First-principles data

Calculations on the (100) surface plane of TiNiGe₂ (P4/nmm) (11.0 Å film) with HISS yield a DOS within ~0.2 eV of E_F of 0.418 states/eV per atom.
With r2SCAN meta-GGA, we obtain for Mn2RuAl5 (Imm2) (remark: doubtful) a calculated E_g of 0.00 eV.
Calculations on PtAuCuIn (I4̄m2) with DFT (PBEsol) yield a Debye temperature Θ_D from the average sound velocity of 215.8 K.
Calculations on the (100) surface plane of MgYAl₄ (Immm) (6.7 Å film) with HSE06 hybrid DFT (remark: doubtful) yield a DOS within ~0.2 eV of E_F of 0.356 states/eV per atom.
Calculations on ZrFeNi₃Pd (R3m) with r2SCAN meta-GGA yield a magnetic moment of 0.67 Bohr magnetons per atom.
With r2SCAN meta-GGA, we obtain for a neutral Cd self-interstitial in Cd₂OS (Pnma) (32-atom cell) a total spin moment m_s of the cell of 0.000 μB and a largest single-site spin moment (m_max) of 0.000 μB.
With r2SCAN+rVV10, we obtain for the (110) surface plane of Ti₂NbIn (Fm3̄m) (4.6 Å film) a DOS within ~0.2 eV of E_F of 1.265 states/eV per atom.
Calculations on the (010) surface of Y2RhSn (P21/m) (7.7 Å film) with optB88-vdW (remark: doubtful: it includes the strain energy of another functional's geometry) yield a γ_surf of 1.30 J/m2.
Calculations on neutral Se on the S site (site 3 of 3) in WMo₃S₃Se₅ (P1) (24-atom cell, from the pure elements) with r2SCAN+D3(BJ) yield an E_form of 0.50 eV.
With r2SCAN meta-GGA, we obtain for the (100) surface plane of InAlSe₂ (P1̄) (4.9 Å film) an EA of 3.53 eV.
With MACE-MPA-0 (machine-learned potential), we obtain for Ba2CuAuAs2 (C2/m) a polycrystalline transverse sound velocity of 2.127 km/s and a Debye temperature Θ_D from the average sound velocity of 233.9 K.
With r2SCAN+D3(BJ), we obtain for Sb incorporated on the Zn sublattice in AgZn₂InS₄ (I4̄2m) (1 in 10) a total spin moment m_s of the cell of 1 μB and a largest single-site spin moment (m_max) of 0.312 μB.
With PET-OMAD-S (machine-learned potential), we obtain for a substitutional Li dopant in W (Im3̄m) (1 in 32) an energy of substitution of 1.69 eV.
Calculations on Nb₅MoN₆ (P3̄1m) with PET-MAD-S 1.6 (machine-learned potential) yield a volume per atom of 10.7 Å^3/atom.
Calculations on the (110) surface plane of Mg₃ZrPt₂ (Pmc2₁) (3.7 Å film) with r2SCAN+SOC yield a calculated E_g of 0.00 eV.
With HSEsol, we obtain for the (110) surface plane of Y₄TaN₅ (I4) (21.1 Å film) a calculated E_g of 0.00 eV.